Calculated properties

Compound, Symmetry, System, Method, Result, lab value
Ce2N2Se, No. 164, "-3% (0001) biaxial strain, out-of-plane dimension fixed", DFT (PBEsol), computed minimum vertical band gap 1.044 eV, -
Mg2GaBiO6, No. 146, "-4.5% (10-10) biaxial strain, out-of-plane dimension fixed", PBEsol0, computed minimum vertical band gap 4.368 eV; strain-induced change in total energy 62.22 meV atom⁻¹; mean in-plane stress σ_∥ (positive = tensile) -22.42 GPa, -
SrPb5Te6, No. 12, -, HISS+SOC, computed minimum vertical band gap 0.733 eV, -
OsTeSe, No. 31, using the FeTeSe cell parameters, DFT-LDA, computed minimum vertical band gap 0.891 eV, -
ordered HgS0.4Te0.6, No. 119, -, HISS, computed minimum vertical band gap 0.175 eV, -
Ga2S3, Imm2, -0.5% biaxial strain in the (001) plane, B1WC, computed minimum vertical band gap 2.672 eV, unstrained Ga2S3 (Cc): band gap 3.4 eV
chalcopyrite CuGaTe2, -, -, hybrid DFT (HSE06), computed minimum vertical band gap 1.322 eV, band gap 1.23 eV (chalcopyrite)
ordered Cd0.75Zn0.25Se, No. 160, using the Cd3ZnS4 cell parameters, hybrid DFT (HSE06), computed minimum vertical band gap 1.897 eV, -